SrAu4In2 (space group I4/mmm); r2SCAN meta-GGA; volume 22 Å³/atom
RuCoSi (space group P4/nmm, No. 129); MACE-MPA-0 (machine-learned potential); volume 12 Å³/atom
TaV3B4 (space group Cm, No. 8), Imm2-type ordering; PBEsol+DMFT; computed E_gap 0.0 eV
ZrNbGe (space group P4/nmm, No. 129); mBEEF; volume 18 Å³/atom